compound & system & theory & remark & transition level above valence band of amorphous In3GaZn2O8 (+2/+1) [eV] & transition level above valence band of amorphous In3GaZn2O8 (+2/0) [eV] \\
\hline
V_O near the a-Al$_{2}$O$_{3}$/a-In$_{3}$GaZn$_{2}$O$_{8}$ interface & at a depth of 4.2 Å in amorphous Al$_{2}$O$_{3}$ from interface 2, 3-fold coordinated by Al & TASK & one site in one model; one charge is only metastable; not converged with the cell's size; an unsure charge correction; a lower structure may be missing; the same calculation in HSE06 missed its lab check & 3.45 & 3.15 \\